DFT (PBEsol) run on Na₄GaCl₅ (C2/m, no. 12) (remark: doubtful) finished: conduction-band effective mass = 1.28 m0